First-principles data

At the r2SCAN meta-GGA level, rhombohedral ScGeSe₃ (space group No. 148) (remark: or more) shows an effective electron mass mn* in the direction of largest mass of 50 m0.